DFT results

1. zinc at the (001) twist boundary (Σ5) of fcc copper, substituted for Cu, areal solute concentration 1.56 atoms/nm²: DFT (r2SCAN) closest Zn-Cu approach 2.61 Å, Bader charge q_B of the Zn impurity 0.27 e, Δδ_n (normal expansion, relative to clean GB) 0.02 Å